| compound | space group | case | theory | remark | ΔE$_{sub}$ [eV] |
|---|---|---|---|---|---|
| AgCaInY | F$\bar{4}$3m | lead-on-indium substitution, 1 in 8 | PBEsol | - | -0.3 |
| CaMgO$_6$Ti$_2$ | R3 | silver-on-magnesium substitution, 1 in 4 | r2SCAN | - | 6.6 |
| N$_7$NbTi$_5$Zr | Cm | oxygen-on-nitrogen substitution (site 1 of 7), 1 in 21 | HSE06 | - | -1.7 |
| Cu$_2$HgSSnTe$_3$ | Cm | indium-on-mercury substitution, 1 in 4 | r2SCAN | - | -0.2 |
| V4NiGaC2 | P-6m2 | Si substituting for Ga, 1 in 4 | PBEsol | - | -0.1 |
| ordered W$_{0.75}$Mo$_{0.25}$S$_{1.75}$Te$_{0.25}$ | P3m1 | selenium-on-tellurium substitution, 1 in 4 | PET-MAD-S 1.6+D3(BJ) (machine-learned potential) | - | -1.2 |
| niobium(IV) selenide | P6$_3$/mmc | ruthenium-on-niobium substitution (site 2 of 2), 1 in 16 | HSE06+D3(BJ) | doubtful: the cells may differ in a second way, such as a distortion that only some of them made, so their differences needn't come from the stated change | 0.6 |
| TaW3S7Te | P1 | Cl substituting for S (site 3 of 7), 1 in 14 | r2SCAN+D3(BJ) | - | -0.2 |